Calculations on Cu2ZnGeSe2S2 (C2) (carriers: holes, per-atom: 0.05) with r2SCAN yield a superconducting Tc at 0.05 holes/atom (r2SCAN) of 0.0 K, a r2SCAN-based critical temperature for superconductivity in anisotropic theory under p-type doping of 0.05 holes per atom of 0.0 K, an EPC constant λ at a p-type doping level of 0.05 holes/atom (r2SCAN) of 0.13 and an ω_log (r2SCAN, 0.05 holes/atom) of 14.1 meV.
With HSE06, we obtain for AuSZr3 (Cmcm, no. 63) a calculated band gap of 0.00 eV.
With r2SCAN+rVV10, we obtain for As2CuGa3Se2 (P-4m2, no. 115) a magnetization M of 0.00 Bohr magnetons per atom.
With r2SCAN, we obtain for AsOYZn (P4/nmm, no. 129) a shear modulus of 39 GPa and a Young modulus of 101 GPa.
With r2SCAN, we obtain for the (110) surface of Sr5Bi2Sb2 (Cmce) a surface energy σ of 0.54 J m-2.
Calculations on CaMo2O4 (Fd-3m, no. 227) with r2SCAN+U yield a B0 of 148 GPa.
With r2SCAN, we obtain for CaGe2La (Amm2, no. 38) a min. optical phonon freq. (Γ point) of 102 cm-1 and an ω_max(Γ) without LO-TO splitting of 200 cm-1.
With r2SCAN+rVV10, we obtain for AlCuMg2Se4 (I-4, no. 82) a mean atomic volume of 23.6 Å3/atom.
Calculations on a (11-20) slab of Ag2BaMnO8V2 (P-3, no. 147) with r2SCAN+U yield a surface energy σ of 0.72 J m-2.
With HSE06, we obtain for Bi12O20Os (I23, no. 197) a calculated band gap of 1.42 eV.
With r2SCAN+rVV10, we obtain for Zn3BeS4 (I-42m) a shear modulus of 42 GPa and a Young modulus of 108 GPa.
With r2SCAN, we obtain for a (11-1) slab of ordered Zr0.75Ti0.25O2 (P1, no. 1) a surface energy σ of 1.18 J m-2.
Calculations on AuS2Sc (R-3m, no. 166) with HSE06 yield a formation enthalpy of -1.38 eV/atom.
Calculations on a (102) slab of BeCu2SnTe4 (I-4, no. 82) with r2SCAN+rVV10 (remark: may be polar) yield a surface energy σ of 0.56 J m-2.
Calculations on Ba3SrLu2Bi2O12 (P-4m2) with r2SCAN yield a calculated density of 7.89 g/cm^3, an E_hull (compound itself excluded from the hull) of 22 meV per atom and a cohesive energy per atom of 5.41 eV/atom.
With r2SCAN, we obtain for AsMgPSn (Cc, no. 9) a calculated density of 3.93 g/cm^3, an E_hull (compound itself excluded from the hull) of 2 meV per atom and a cohesive energy per atom of 3.22 eV/atom.
With revTPSS, we obtain for Al2Mo3Nb3 (R32, no. 155) a formation enthalpy of -0.22 eV/atom.
Calculations on CaNb2O6 (P21/c, no. 14) (temperature: 300, grain: 20, mass of: Ca, mass: 87.6) with Boltzmann equation in r2SCAN, with Ca's mass set to 87.6 yield a relative coherence contribution to the lattice thermal conductivity at 300 K (BTE, r2SCAN, one element's mass changed) of 16.88 %, a 4-phonon to total scattering rate ratio τ_4ph⁻¹/τ_tot⁻¹ for heat-carrying modes with one element's mass rescaled (phonon BTE, r2SCAN, 300 K) of 5.6 %, a Λ50 at 300 K (phonon BTE, r2SCAN, mass of one element changed) of 16.7 nm, a κL along a at 300 K (BTE, r2SCAN, one element's mass modified) of 5.54 W/(m·K), a phonon thermal conductivity along the b axis at T = 300 K from r²SCAN Boltzmann transport calculations with the mass of one atomic species modified of 3.36 W/(m·K) and a lattice thermal conductivity along the c axis at 300 K (BTE, r2SCAN, one element's mass modified) of 3.33 W/(m·K).
Calculations on orthorhombic GeSe with AMSET without the carriers' screening of phonons (r2SCAN's bands fitted to HSE06's, with spin-orbit coupling) yield an electron mobility at 300 K (AMSET) of 120 cm²/(V s), an AMSET-calculated power factor (PF) at 300 K, maximised over electron concentration of 34.9 μW/(cm K²), a thermoelectric power from AMSET for 10¹⁹ electrons/cm³ at 300 K of -342 μV/K, a peak n-type ZT at 300 K with an assumed lattice thermal conductivity of 0.67, an electron mobility μe at 300 K along the second-highest-mobility axis (AMSET) of 82 cm²/(V s) and an electron POP scattering rate at 300 K (undoped crystal) of 36.6 per ps.
With HSE06+D3, we obtain for Cl2SSr2 (R-3m, no. 166) (temperature: 300) a lattice thermal conductivity along the most conductive direction at 300 K from the Boltzmann transport equation with HSE06 of 4.57 W/(m·K), an orientation-averaged phonon thermal conductivity at 300 K excluding phonon-isotope scattering (BTE with the HSE06 hybrid functional) of 3.51 W/(m·K), a 4-phonon scattering normalised by total scattering for heat-transporting modes at 300 K (phonon Boltzmann equation, HSE06 hybrid DFT) of 9.8 %, a thermal-conductivity-weighted median phonon mean free path at 300 K from HSE06 BTE calculations of 26.6 nm, a κL along a at 300 K (HSE06, BTE) of 4.57 W/(m·K) and a κL along b at 300 K (BTE, HSE06) of 4.57 W/(m·K).
Calculations on La3Ga3Al (C2/m) with r2SCAN+rVV10 yield a magnetization M of 0.13 Bohr magnetons per atom.
Calculations on LiNiO4V (P4122, no. 91) (temperature: 300) with Boltzmann equation in r2SCAN+U (remark: without scattering by spins) yield a mean phonon thermal conductivity κph at 300 K calculated using r2SCAN with a Hubbard U correction of 6.37 W/(m·K), a κ_lat along the lowest-conductivity axis (T = 300 K, BTE, r²SCAN+U) of 6.31 W/(m·K) and a ratio of maximum to minimum directional lattice thermal conductivity at 300 K from the Boltzmann transport equation with r2SCAN+U of 1.03.
With r2SCAN+rVV10, we obtain for chalcopyrite As2BeGe a calculated density of 4.90 g/cm^3, an E_hull (compound itself excluded from the hull) of -66 meV per atom and a cohesive energy per atom of 3.76 eV/atom.
Calculations on a (111) slab of AlCl3 (C2/m, no. 12) with r2SCAN+rVV10 yield a surface energy σ of 0.10 J m-2.